DFT results

[r²SCAN+rVV10] a 5-atom Au cluster on Ru(0001), unreacted with the surface (remark: this method missed its lab check; a larger cell may hold a lower, longer shape): energy of the heaped or upright form less the flat-lying form = 0.50 eV
[optB86b-vdW] 1L-MoSSe on 1L-WSe₂ (AbA/CaC, S-Mo-Se bottom to top), stacking listed bottom to top, anions in uppercase, layers strained to a common in-plane lattice constant (remark: not checked against measurements): electrostatic potential step (vacuum above minus below) = 658.7 mV, interlayer shear mode of rigid layers = 16.1 cm-1, interlayer breathing mode of rigid layers = 28.9 cm-1
[PBEsol on r²SCAN geometries] Ti₅Si₃ in P6₃/mcm, interstitial silver (Agᵢ) (remark: not checked against measurements; it pushes an atom of Si off its site): solution energy (against bulk Ag) = 2.26 eV
[PBEsol on r²SCAN geometries] TiSi2 in Fddd, dissolved Sn, rich limits set by the pure elements or spontaneous vacancies, ignoring other compounds (remark: not checked against measurements): equilibrium activation energy of diffusion as an interstitial, from its most stable site (Ti-rich) = 4.98 eV, equilibrium activation energy of diffusion as an interstitial, from its most stable site (Si-rich) = 3.98 eV
[HSE06] hexagonal La2O3 in P-3m1, interstitial Zr, in the lowest form on its migration path (remark: not checked against measurements): lowest principal value of the elastic dipole (positive if it expands the crystal) (charge +4, Fermi level at the valence band top) = 13.5 eV, middle principal value of the elastic dipole (positive if it expands the crystal) (charge +4, Fermi level at the valence band top) = 15.4 eV, highest principal value of the elastic dipole (positive if it expands the crystal) (charge +4, Fermi level at the valence band top) = 38.7 eV
[RPBE//rev-vdW-DF2] N₂* → 2 N* on Ir(211) (remark: not checked against measurements): reaction energy (each species adsorbed separately) = -0.05 eV
[CCSD(T)//ωB97X-D3(BJ)] the gas-phase dissociation RuF3(NH2) → RuF2(NH2) + F (remark: not checked against measurements; a ground state's spin is unsure): bond dissociation energy at 0 K = 3.55 eV
[B2GP-PLYP-D3(BJ)//ωB97X-D3(BJ)] gaseous MoOI2, name: diiodooxomolybdenum (remark: not checked against measurements; probably a little low, as the bonds to iodine come out too short): vertical electron affinity = 2.11 eV, anion vertical detachment energy = 2.24 eV
[LAK on r²SCAN geometries] Ga-Zn-O in the amorphous phase (Ga:Zn at. ratio 1:2), Zn atom (bonded to 4 O; 2.36 Å from the defect) at interstitial H (charge -1; as a hydroxyl; nearest metals Zn at 2.4 Å, Ga at 2.5 Å, Zn at 2.5 Å, Zn at 2.5 Å and Ga at 3.0 Å) (remark: such values missed their lab check; a learned potential made the glass; metals trap two of the electrons, and in HSE06 such forms are almost never as stable as charge +1): quadrupole coupling C_Q of ⁶⁷Zn = -29.2 MHz
[harmonic transition-state theory on rev-vdW-DF2] the reaction MoCp(CO)2* → Mo(CO)2* + (Cp)* on Mo(111) (remark: this method missed its lab check on barriers; DFT didn't follow the whole path): log10 of the forward rate constant in s⁻¹ (200 °C) = -0.8, log10 of the forward rate constant in s⁻¹ (300 °C) = 1.8, log10 of the forward rate constant in s⁻¹ (400 °C) = 3.6, log10 of the backward rate constant in s⁻¹ (300 °C, per site at unit coverages) = 1.5
[HSE06] Heusler Ni₂VGa, r2SCAN-optimized geometry (remark: the lattice has imaginary phonons at 295 K in one or more functionals): ballistic conductance per area (across the (001) plane) = 0.623 ×10¹⁵ S/m², ballistic conductance per area (across the (110) plane) = 0.648 ×10¹⁵ S/m², ballistic conductance per area (across the (111) plane) = 0.675 ×10¹⁵ S/m²
[r2SCAN] interstitial fluorine at the coincidence boundary between B20-type CoSi(001) and the Ti-terminated TiN(111) surface, lowest-energy site, one solute atom per 1.15 nm², 6:15 surface unit cell match, twist angle 0°, TiN strain 1.5% and -2.4% (remark: an idealized interface, with no sites tried inside the TiN; may not be fully relaxed; the host has moments that may be an artifact; the interface was relaxed in a higher electronic state): shortest F-Ti distance from the solute = 1.94 Å, shortest F-Si distance from the solute = 2.29 Å, shortest F-N distance from the solute = 2.45 Å, Bader charge of the F solute = -0.84 e, Hirshfeld magnetic moment of the F solute = 0.00 μB, Voronoi volume of the F solute = 10.4 Å³
[r2SCAN] amorphous In-Ga oxide (In:Ga = 2:1), Ga atom (bonded to 4 O; to 5 O without the defect; 2.72 Å from the defect) at interstitial H (charge -1; as a hydroxyl; nearest metals Ga at 2.3 Å, In at 2.6 Å, Ga at 2.7 Å, In at 3.0 Å and Ga at 3.5 Å) (remark: such values missed their lab check; a learned potential made the glass; it may ionize in a larger cell; metals trap two of the electrons, and in HSE06 such forms are almost never as stable as charge +1; includes a lasting rearrangement of the glass): quadrupole coupling C_Q of ⁷¹Ga = -14.6 MHz, field-gradient asymmetry η = 0.80
[RPBE-D3//r²SCAN+rVV10] CO2 adsorbed on chlorinated monoclinic HfO2(-111), with 2.3 terminal Cl and 6.9 bridging Cl per nm², coverage 0.76 per nm², intact (remark: not checked against measurements): adsorption energy (negative if bound) = -0.20 eV
[r²SCAN ΔSCF] α-Al2O3 in R-3c, As on Al's site, charge 0, atom: As with 6 O at 2.03 to 2.14 Å, part of the defect (remark: such values missed their lab check): core-level As 3d binding-energy shift (relative to As on Al's site at charge +2) = -2.76 eV, initial-state part of the As 3d shift (relative to As on Al's site at charge +2) = -3.22 eV, final-state (screening) part of the As 3d shift (relative to As on Al's site at charge +2) = 0.46 eV
[HSE06] H interstitial near the SiO₂–Si(110) interface, depth of 5.2 Å in amorphous SiO₂ from interface 2, 1 O neighbor(s) in charge state +1, 1 Si neighbor(s) in charge state -1 (remark: one site in one model; a metastable level; a lower state of another sort isn't counted; its depth differs with its charge; this method missed its lab check): transition level above valence band of Si (0/-1) = 0.64 eV, transition level below conduction band of Si (0/-1) = 0.49 eV, transition level above valence band of amorphous SiO2 (0/-1) = 4.23 eV, transition level below conduction band of amorphous SiO2 (0/-1) = 3.24 eV
[RPBE+D4] Cl substituting for Al at the coincidence interface of Al-terminated θ-CuAl2(001) with two sheets of graphene, one solute atom per 1.08 nm², matched at 3:20 surface cells, rotated by 15°, graphene strained by 3.5% and -0.4% (remark: not checked against measurements; an idealized interface, with no sites tried inside the graphene; the solute relaxes over 1 Å off that site): segregation energy from a substitutional site in bulk CuAl2 (negative if bound) (most stable site) = -2.49 eV
[PBE0-D3(BJ)//ωB97X-D3(BJ)] the gas-phase dissociative ionization e⁻ + SnF4(OMe2) → SnF4⁺ + Me2O + 2 e⁻ (remark: not checked against measurements): thermochemical threshold energy at 0 K = 14.67 eV
[r²SCAN + SOC] LiSrGe₂ in Pnma, r2SCAN cell and atomic positions, with c > a > b: ballistic conductance per area (across the (001) plane) = 0.107 ×10¹⁵ S/m², ballistic conductance per area (across the (100) plane) = 0.286 ×10¹⁵ S/m², ballistic conductance per area (across the (010) plane) = 0.305 ×10¹⁵ S/m², ballistic conductance per area (across the (110) plane) = 0.283 ×10¹⁵ S/m², ballistic conductance per area (across the (101) plane) = 0.249 ×10¹⁵ S/m², ballistic conductance per area (across the (011) plane) = 0.287 ×10¹⁵ S/m²
[HSE06 ΔSCF on r²SCAN+rVV10 geometries] 4H-SiC(0001) with a full monolayer of hydrogen atop the surface silicon atoms, surface C atom (bonded to 4 Si, and to Ru of the adsorbate; 0.6 Å below the adsorbate-free surface's top heavy atom) beside reacted RuO4 (split into ORu (on C and Si) and 3 × OH (with H from the slab, on Si)), adsorbed at a surface density of 1.02 × 10¹⁴ per cm² (remark: its lab check passed, but had no case like this; other products may be lower): core-level C 1s binding energy (from the vacuum level of the adsorbate-free surface, calibrated to one measured line) = 288.32 eV, core-level C 1s binding-energy shift (relative to the substrate's own line) = 0.29 eV
[r²SCAN+rVV10] t-phase ZrO₂ (space group P42/nmc) with 6.25 cation% Y and 6.25 cation% Ta, epitaxially strained to the (001) plane of the polar phase at 0% biaxial strain, in its own lowest-energy orientation, single Zr₂₈Y₂Ta₂O₆₄ SQS (remark: not checked against measurements): shortest edge of the pseudocubic cell = 5.069 Å, middle edge of the pseudocubic cell = 5.090 Å, longest edge of the pseudocubic cell = 5.274 Å
[ωB97M-V//ωB97X-D3(BJ)] gaseous NiCl2(cod)⁺, rearranged, cation of: dichloro(1,5-cyclooctadiene)nickel (remark: spin-contaminated): ground-state spin multiplicity = 2
[r²SCAN+rVV10] rutile TiO₂ with 1 Ti replaced by Te in a supercell of 8 formula units, stress-free, space group Cm, the ideal rutile cell's axes a ≤ b (remark: this method missed its lab check; functionals disagree on whether it's polar; the cell is polar, so this may be a frozen ferroelectric's response; undoped rutile TiO2 comes out much too soft): soft-mode frequency along a = 43 cm-1, soft-mode frequency along b = 43 cm-1, soft-mode frequency along c = 50 cm-1, soft-mode share of the ionic permittivity along a = 0.12, soft-mode share of the ionic permittivity along b = 0.12, soft-mode share of the ionic permittivity along c = 0.69
[r²SCAN+rVV10//rev-vdW-DF2] Al/Ir-terminated IrAl(110) with an adlayer of C atoms, slab cell with a surface area of 1.02 nm² (remark: not checked against measurements; the surface itself rearranges; at best metastable in rev-vdW-DF2): mean formation energy per adsorbate (7.8 per nm², against CH4(g) and H2(g)) = 3.21 eV
[r2SCAN] In-Ga-O in the amorphous phase (In:Ga at. ratio 1:2), In atom (bonded to 6 O; 2.70 Å from the defect) at an O vacancy holding two H (charge +2; as one H on metal and a hydroxyl; the missing O was bonded to 1 In and 2 Ga; nearest metals Ga at 1.8 Å, In at 2.1 Å, Ga at 2.2 Å, In at 3.3 Å and Ga at 3.6 Å) (remark: not checked against measurements; a learned potential made the glass; the structure isn't a minimum in HSE06; without the cell's charged background, about 0.2 eV higher per unit of positive charge; with the core hole its sign may differ): initial-state In 1s binding-energy shift (relative to its element's mean in the defect-free film) = -0.38 eV, initial-state In 1s binding-energy shift (relative to the same atom without the defect) = 0.12 eV
[PBEsol] WSi2 in I4/mmm, randomly placed interstitial O atoms, 3.2 per 100 lattice sites: root-mean-square displacement of the atoms from their lattice sites = 0.10 Å, largest principal strain against the perfect crystal at equal volume (in any cell, uncertain by up to 2 points) = 0.6 %, mean number of Si neighbors of an interstitial = 2.2, mean number of W neighbors of an interstitial = 2
[ωB97M-V/C-PCM//B3LYP-D4] the aqueous reaction H2O2 + Zn(OH)(OSn(OH)3)(H2O)2 → Sn(OH)3(OOH) + Zn(OH)2(H2O)2, undissociated molecules at 1 mol/L in pure water, no explicit solvent (remark: checked against only a few measurements): Gibbs energy of reaction at 25 °C = 29.9 kJ/mol
[r²SCAN+rVV10] rearranged fluorinated m-ZrO₂(-111) with surface F, after 1.5 O/nm² are each replaced by 2 F, reaction O(surface) + 2 HF(g) → 2 F(surface) + H2O(g), 1.33 nm² slab cell (remark: not checked against measurements; a rebuilt layer, which a real surface needn't reach): mean reaction energy (from zero up to this coverage) = -1.29 eV, mean reaction energy (from 0.8 per nm² up to this coverage) = -1.26 eV
[ωB97M-V/SMD//B3LYP-D4] the aqueous cleavage of the Sn-O bond of Sn(OH)2F-OSn(OH)3 (a cluster model of SnO2) by OH⁻, 3 further explicit waters, etchant at 1 mol/L, hydrolysis (remark: this method missed its lab check; includes the metal's uptake of water; the metal may hold too few waters; forms with a further bridge, which can be much lower, were left out): Gibbs energy of the reactant complex relative to the separated reactants (25 °C) = -157.3 kJ/mol, Gibbs energy of the transition state relative to the separated reactants (Sn-O breaks, 25 °C) = -109.3 kJ/mol, Gibbs energy of the product complex relative to the separated reactants (25 °C) = -134.8 kJ/mol
[RPBE] the bcc Mo(110) / about 5 Å of melt-quenched TaN / bcc Mo(110) junction, the lowest in energy of 3 small samples, listed from the bottom up, close-packed rows parallel (remark: the same calculation in r2SCAN missed its lab check; a learned potential made the glass; the film has reacted with the leads): rigid work of separation (at the weakest rigid cut) = 4.98 J/m², relaxed work of separation (at the weakest rigid cut) = 3.85 J/m², rigid work of separation (between the lower Mo and the TaN) = 5.45 J/m², rigid work of separation (between the TaN and the upper Mo) = 4.98 J/m²
[BEEF-vdW on rescaled rev-vdW-DF2 geometries] In substituting for one Al atom at a depth of 2.1 Å in Al/Co-terminated CoAl(110) (remark: the same calculation in rev-vdW-DF2 missed its lab check on pure metals; run without spin, though it may be magnetic): substitution energy (In taken from gaseous InH3 minus 3/2 H2, Al returned to solid Al) = 0.22 eV, segregation energy (from the like site 4.1 Å deep, negative if this site is favored) = -0.04 eV
[PBEsol] amorphous Cu₅₀Si₅₀ (a-Cu₅₀Si₅₀), from a melt-quench simulation (remark: a learned potential made the glass): shortest distance from Cu to the nearest Cu = 2.36 Å, shortest distance from Cu to the nearest Si = 2.25 Å, shortest distance from Si to the nearest Si = 2.29 Å